1. TiN(111) with a full O overlayer on the next-layer N sites, a third of it H-terminated, carrying O-MoOCl3* from MoOCl4 + O-H* → O-MoOCl3* + HCl, reaction MoOCl3* + H2 → MoHCl3(OH)*, 0.93 nm² supercell, gas pressure 10 Pa: transition-state theory on optB88-vdW//r²SCAN+rVV10 (remark: not checked against measurements; other bonds change too; the precursor's own reaction is doubtful; the product can fall back, so it assumes a further step that takes 1 s; with estimated vibrations) log10 of the site-normalized net reaction rate in s⁻¹ at 150 °C, with competing channels neglected -15.6, log10 of the site-normalized net reaction rate in s⁻¹ at 250 °C, with competing channels neglected -14.7, log10 of the site-normalized net reaction rate in s⁻¹ at 350 °C, with competing channels neglected -14.2, log10 of the site-normalized net reaction rate in s⁻¹ at 450 °C, with competing channels neglected -13.8
2. pristine amorphous HfO2, reaction Ru(EtCp)2 → Ru(EtCp)* + EtCp* (Ru(EtCp)2 = bis(ethylcyclopentadienyl)ruthenium), 1.19 nm² supercell, gas pressure 10 Pa: transition-state theory on optB88-vdW//r²SCAN+rVV10 (remark: r2SCAN+rVV10 missed its lab check on sticking probabilities; a lower path may exist; one patch of a glass that a learned potential made) log10 of the reverse rate constant in s⁻¹ at 250 °C -2.6
3. bare W(110), reaction AlEt3 → AlEt2* + Et* (AlEt3 = triethylaluminium) at a full inhibitor layer of aniline (bound by aniline → C6H6N* + ½ H2; 2.7 per nm²), 1.48 nm² cell: r²SCAN+rVV10 (remark: not checked against measurements) reaction energy to the adsorbed products, relative to the separated reactants 0.17 eV
4. methylated amorphous SiO2 with 2.8 × 10¹⁴ Si-CH3/cm² and 1.4 × 10¹⁴ OH/cm² (SiOCH model), bis(N,N'-diisopropylacetamidinato)cobalt adsorbed, 1.45 nm² supercell, gas pressure 10 Pa: transition-state theory on HSE06-D3(BJ)//r²SCAN+rVV10 (remark: not checked against measurements; one patch of a glass that a learned potential made; the slab may have a lower form) log10(equilibrium coverage) of the molecularly adsorbed species at 250 °C, as a fraction of sites and with reactions neglected -5.4